According to ωB97X-D3(BJ), the transition state of the gas-phase ligand exchange Co(Me-amd)2 + Al(CH3)3 → Co(Me-amd)(CH3) + Al(Me-amd)(CH3)2 (quartet path, step 1 of 2; Me-amd: N,N'-dimethylacetamidinate) has a Co-N distance (bond that the reaction breaks) of 2.05 Å, a Co-N Mayer bond order (bond that the reaction breaks) of 0.69, a Al-C distance (bond that the reaction breaks) of 2.00 Å, a Al-C Mayer bond order (bond that the reaction breaks) of 0.95, a Co-C distance (bond that the reaction forms) of 2.73 Å and a Co-C Mayer bond order (bond that the reaction forms) of 0.11.